Computed values

Q: What does N12 give for C6BrI2N3O6 (space group C2) (remark: doubtful: it includes the strain energy of another functional's geometry)?
A: The ΔEf is 0.07 eV atom⁻¹.

Task: estimate the HSE result for RuVCoGa (space group F-43m).
Answer: ΔEf -0.50 eV atom⁻¹

Task: estimate the rVV10 result for carbon diselenide (CSe2) (space group No. 136) (P = 4 GPa).
Answer: V/N 23.1 Å3/atom

Task: estimate the GW (G₀W₀@HSE06) result for ordered Na0.5Li0.5VSe1.5S0.5 (space group No. 12).
Answer: calculated min. direct gap 1.163 eV

Task: estimate the PBEsol+DMFT result for IrCo3 (space group No. 221).
Answer: largest persistent d-electron local moment in the paramagnet 0.703 μB, largest equal-time local magnetic moment of any d shell 1.636 μB and quasi-particle mass in units of the bare band mass 1.996

Task: estimate the r²SCAN result for Y3AuIn5 (space group No. 189) (remark: without LO-TO splitting).
Answer: highest-frequency Γ mode without LO–TO splitting 163 1/cm

Task: estimate the r²SCAN result for VTl2F4 (space group No. 139) (under biaxial strain of -3% in the (110) plane).
Answer: ε⊥ (normal to the (110) plane) 3.460 %

Q: What does r²SCAN give for Pt3Cu4 (space group No. 160)?
A: The unit-cell parameter a is 2.693 Å, the lattice parameter c is 44.76 Å, the mass density is 14.88 g/cm³, the nearest-neighbor distance averaged over all atoms is 2.579 Å, the minimum distance from Pt to its nearest neighbors is 2.631 Å and the longest Pt–neighbour distance in the first coordination sphere is 2.907 Å.

Q: What does MACE-MPA-0 (machine-learned potential) give for Sr2MnNbO6 (space group No. 225) (relaxed from I4/mmm) (remark: doubtful: the cell's symmetry or starting geometry may have kept it from a lower structure)?
A: The relative energy E_rel (reference: Fm-3m structure) is 0.00 meV per atom.

Task: estimate the HSEsol result for Mn2Ta2CSi2 (space group No. 139).
Answer: net magnetization 0.49 μB per atom

Task: estimate the MS2 result for ordered Sr2Cu2Te0.5S0.5Se2 (space group No. 2).
Answer: calculated min. direct gap 1.138 eV

Q: What does HSE give for Ge3Cl4Br2 (space group No. 164)?
A: The calculated min. direct gap is 3.302 eV.